crystal  symmetry  system  functional  remark  result  observed
C$_{5}$H$_{4}$N$_{2}$O$_{3}$Se$_{2}$  P$\bar{1}$  at 2 GPa  LDA  -  directional harmonic mean hole mass ⟨1/m$_{h}$*⟩⁻¹ 1.962 mₑ  -
IrSc$_{3}$O$_{6}$  R$\bar{3}$  -  GGA-PBEsol  -  directional harmonic mean hole mass ⟨1/m$_{h}$*⟩⁻¹ 2.317 mₑ  -
NbK$_{2}$Cl$_{2}$Br$_{4}$  C2/m  -  MS-B86bl  doubtful: it includes the strain energy of another functional's geometry  heat of formation -1.34 eV atom⁻¹  -
GeH3Cl  Cmc21  +1% biaxial strain in the (001) plane  HSE06+D3  -  lattice parameter a 7.304 Å; b-axis length 5.652 Å; lattice parameter c 8.341 Å; mass density 2.143 g/cm3; average nearest-neighbor distance 1.652 Å; minimum first-shell coordination distance d$_{min}$ of H 1.515 Å  -
Ti$_{5}$C$_{4}$  I4/m  -  GGA-PBEsol  -  density of states within about 0.2 eV of the Fermi energy 0.293 states/eV per atom  -
CoNi3Pd2  P3m1  on the lattice of CoNi3Cu2  r²SCAN  -  computed VBM–CBM gap 0.00 eV  -
NiPd$_{3}$Co$_{4}$  Immm  -  SevenNet-l3i5 (machine-learned potential)  -  lowest zone-center optical phonon frequency (negative if imaginary) 73.31 cm^-1  -
Pb$_{3}$Te$_{2}$Br$_{2}$  C2/m  -  GGA-PBEsol  -  computed smallest direct gap 0.990 eV  -
ordered Zr$_{0.5}$Ti$_{0.5}$PdSi  R3m  +1.6% biaxial strain in the (11-20) plane  GGA-PBEsol  -  strong-absorption edge at α = 10 × 10⁴ cm⁻¹ 1.472 eV; reflectance (589 nm) 59.53 %; n at 589 nm 5.164; Im(ñ) at 589 nm 3.612; n at 193 nm 1.291; Im(ñ) at 193 nm 2.669  -
SnHf$_{4}$S$_{9}$Se  P3m1  at 6 GPa  r2SCAN+D3(BJ)  -  volume 20.1 Å³/atom  -
Kr  Fm-3m  +1% biaxial strain in the (111) plane  mBEEF  -  effective mass of electrons 0.54 mₑ  unstrained Kr (solid, Fm-3m): electron mass = 0.5 m_e (from Wannier series of methyl iodide impurity, impurity absorption spectra)
CaC$_{2}$  I4/mmm  -3.6% biaxial strain in the (110) plane  GGA-PBEsol  -  lowest zone-center optical phonon frequency (negative if imaginary) 186.9 cm^-1; average high-frequency dielectric constant 4.458; direction-averaged n(0) 2.111  unstrained CaC2 (I4/mmm): refractive index = 1.75